Calculated properties

| compound | case | method | remark | result |
|---|---|---|---|---|
| corundum (aluminum oxide) | defect pair of a Hf-for-Al substitution and a Hf-for-Al substitution, charge +1, spin 1/2, about D3 symmetry, nucleus: O with 2 Al at 1.87 Å and 2 Hf at 2.15 Å, 2.15 Å from the atom with the most spin, mean of 3 alike | r2SCAN on HSE06 geometries | - | ¹⁷O C_Q -2.76 MHz; Voronoi spin population of the atom 0.055 electrons |
| monoclinic hafnia | defect pair of a S-for-O substitution and a Ti-for-Hf substitution, charge -2, spin 1, on the O site with 3 Hf at a mean 2.08 Å, about C1 symmetry, nucleus: O with 3 Hf at 2.10 to 2.15 Å and 1 Ti at 2.22 Å, 2.22 Å from the atom with the most spin | PBEsol on HSE06 geometries | the sign means little, as η is near 1 | ¹⁷O C_Q 0.15 MHz |